clean aluminum (111) surface, ordered monolayer of the amine C10H6F17N (R-NH2 → RNH2*, R = 1H,1H,2H,2H-perfluorodecyl), surface density 3.63 molecules per nm², 1 in each cell by rev-vdW-DF2 (remark: this kind of calculation missed its lab check; such tilts were far too large) -> inclination of the molecular tails to the surface normal 31 °
bare RuAl(110), ordered monolayer of the alcohol C12H26O (R-OH → RO* + ½ H2, R = dodecyl), 3.99 molecules per nm², 1 per cell by rev-vdW-DF2 (remark: this kind of calculation missed its lab check; r2SCAN+rVV10's magnetism here may be an artefact; such tilts were far too large) -> inclination of the molecular tails to the surface normal 45 °
clean rhodium (111) surface, ordered monolayer of the phosphonic acid C11H23O3P (R-PO(OH)2 → RPO3H* + ½ H2, R = undec-10-enyl), surface density 4.02 molecules per nm², 1 in each cell by rev-vdW-DF2 (remark: this kind of calculation missed its lab check; such tilts were far too large) -> inclination of the molecular tails to the surface normal 49 °
clean ZrN(100) surface, ordered monolayer of the carboxylic acid C9H18O2 (R-COOH → RCOO* + ½ H2, R = octyl), surface density 3.18 molecules per nm², 1 in each cell by rev-vdW-DF2 (remark: this kind of calculation missed its lab check; such tilts were far too large) -> inclination of the molecular tails to the surface normal 54 °
clean silver (111) surface, ordered monolayer of the alkyne C12H5F17 (R-C≡CH → RCC* + ½ H2, R = 1H,1H,2H,2H-perfluorodecyl), surface density 2.78 molecules per nm², 1 in each cell by rev-vdW-DF2 (remark: this kind of calculation missed its lab check; such tilts were far too large) -> inclination of the molecular tails to the surface normal 49 °
clean molybdenum (110) surface, ordered monolayer of the carboxylic acid C7H5F9O2 (R-COOH → RCOO* + ½ H2, R = 1H,1H,2H,2H-perfluorohexyl), surface density 2.38 molecules per nm², 1 in each cell by rev-vdW-DF2 (remark: this kind of calculation missed its lab check; such tilts were far too large; a carboxylate has bent over, and binds through its carbon too) -> inclination of the molecular tails to the surface normal 62 °
clean AlN(10-10) surface, ordered monolayer of the phosphonic acid C4H11O3P (R-PO(OH)2 → RPO3H* + H*, R = butyl, H* on a surface anion), surface density 3.24 molecules per nm², 1 in each cell by rev-vdW-DF2 (remark: this kind of calculation missed its lab check; such tilts were far too large; protons moved, so the layer isn't quite the equation's product) -> inclination of the molecular tails to the surface normal 67 °
clean cobalt (0001) surface, ordered monolayer of the thiol C12H10S (R-SH → RS* + ½ H2, R = biphenyl-4-yl), surface density 3.17 molecules per nm², 1 in each cell by rev-vdW-DF2 (remark: this kind of calculation missed its lab check; such tilts were far too large) -> inclination of the molecular tails to the surface normal 46 °
clean nickel (111) surface, ordered monolayer of the thiol C11H22S (R-SH → RS* + ½ H2, R = undec-10-enyl), surface density 4.81 molecules per nm², 1 in each cell by rev-vdW-DF2 (remark: this kind of calculation missed its lab check; such tilts were far too large) -> inclination of the molecular tails to the surface normal 36 °
bare tetragonal SrTiO3(001), TiO2-ended, ordered monolayer of the thiol C8H18S (R-SH → RS* + H*, R = octyl, H* on a surface anion), surface density 3.3 molecules per nm², 1 in each cell by rev-vdW-DF2 (remark: this kind of calculation missed its lab check; such tilts were far too large) -> inclination of the molecular tails to the surface normal 52 °
clean platinum (111) surface, ordered monolayer of the alcohol C4H10O (R-OH → RO* + ½ H2, R = butyl), surface density 5 molecules per nm², 1 in each cell by rev-vdW-DF2 (remark: this kind of calculation missed its lab check; such tilts were far too large) -> inclination of the molecular tails to the surface normal 31 °
Si(110) with a full monolayer of atomic H in atop positions, ordered monolayer of the alkyne C12H5F17 (Si-H* + R-C≡CH → Si-CH=CHR*, R = 1H,1H,2H,2H-perfluorodecyl), surface density 2.39 molecules per nm², 1 in each cell by rev-vdW-DF2 (remark: this kind of calculation missed its lab check; such tilts were far too large) -> inclination of the molecular tails to the surface normal 54 °
bare θ-TaN(0001), ending in Ta, ordered monolayer of the phosphonic acid C10H6F17O3P (R-PO(OH)2 → RPO3H* + ½ H2, R = 1H,1H,2H,2H-perfluorodecyl), surface density 2.69 molecules per nm², 1 in each cell by rev-vdW-DF2 (remark: this kind of calculation missed its lab check; such tilts were far too large; a packing that reacted further is lower, so the layer may not last) -> inclination of the molecular tails to the surface normal 51 °
clean gold (111) surface, ordered monolayer of the carboxylic acid C11H5F17O2 (R-COOH → RCOO* + ½ H2, R = 1H,1H,2H,2H-perfluorodecyl), surface density 2.75 molecules per nm², 1 in each cell by rev-vdW-DF2 (remark: this kind of calculation missed its lab check; such tilts were far too large; without the herringbone reconstruction) -> inclination of the molecular tails to the surface normal 51 °
hydroxylated rutile SnO2(110), with 4.7 terminal OH and 4.7 bridging OH per nm², ordered monolayer of the aminosilane C8H21NSi (O-H* + R-SiMe2(NMe2) → O-SiMe2R* + HNMe2, R = butyl), surface density 2.33 molecules per nm², 1 in each cell by rev-vdW-DF2 (remark: this kind of calculation missed its lab check; sensitive to the slab's thickness; such tilts were far too large) -> inclination of the molecular tails to the surface normal 40 °
clean MgO(100) surface, ordered monolayer of the carboxylic acid C11H5F17O2 (R-COOH → RCOO* + H*, R = 1H,1H,2H,2H-perfluorodecyl, H* on a surface anion), surface density 2.84 molecules per nm², 1 in each cell by rev-vdW-DF2 (remark: this kind of calculation missed its lab check; such tilts were far too large) -> inclination of the molecular tails to the surface normal 47 °